Simulation summary

LaAuSn (P63mc), (0001) surface, ending in Au over Sn | r2SCAN | work function 4.85 eV
(001)-oriented orthorhombic La3Au4Ge4 surface (Immm), outermost layer half a layer of La, subsurface LaGe2 | r2SCAN | work function 2.20 eV
(001)-oriented tetragonal Pd5AgP surface (P4/mmm), outermost layer PdAg, subsurface 2 Pd | r2SCAN | work function 4.64 eV
(211)-oriented tetragonal Cu2InO4 surface (I41/a), outermost layer O, subsurface O and InO | r2SCAN | work function 5.60 eV
(001)-oriented tetragonal MnPt4Zn3 surface (I4/mmm), outermost layer half a layer of Zn, subsurface 2 Pt | r2SCAN | work function 4.16 eV
(001)-oriented tetragonal TaW surface (P4/nmm), outermost layer Ta, subsurface W | r2SCAN | work function 4.13 eV
(101)-oriented tetragonal Zr4CN surface (I41md), outermost layer half a layer of N, subsurface Zr and Zr2N | r2SCAN | work function 3.78 eV
(201)-oriented orthorhombic La4PSe3 surface (Cmmm), outermost layer La, subsurface La2PSe3 | r²SCAN+rVV10 | work function 2.39 eV